Compound; Symmetry; System; Functional; Electron deformation potential [eV]
shandite-type Co3InSnS2; -; -; strained cells' levels (r²SCAN, without spin-orbit coupling); 1.6
Tl2CdSiTe4; I-42m; temperature: 600, bands: hse06, carriers: electrons, doping: 19; strained cells' levels (r²SCAN, without spin-orbit coupling); 3.0
MgCdSb2; P21/c; temperature: 600, bands: hse06, carriers: electrons, doping: 19; strained cells' levels (r²SCAN, without spin-orbit coupling); 0.9
TlCuO; I41/a; temperature: 900, bands: hse06, carriers: electrons, doping: 19; strained cells' levels (r²SCAN, without spin-orbit coupling); 1.3
CuAuSiTe3; Cc; temperature: 600, bands: hse06, carriers: electrons, doping: 19; strained cells' levels (r²SCAN, without spin-orbit coupling); 6.3
NaCu7Ti2Se8; F-43m; temperature: 300, bands: hse06, carriers: electrons, doping: 19; strained cells' levels (r²SCAN, without spin-orbit coupling); 2.1
LaScTe3; Pnma; temperature: 600, bands: hse06, carriers: electrons, doping: 19; strained cells' levels (r²SCAN, without spin-orbit coupling); 1.2
CoSbS; Pbca; temperature: 900, bands: hse06, carriers: electrons, doping: 19; strained cells' levels (r²SCAN, without spin-orbit coupling); 2.2
MgZnTe3; Pnma; temperature: 600, bands: hse06, carriers: electrons, doping: 19; strained cells' levels (r²SCAN, without spin-orbit coupling); 1.1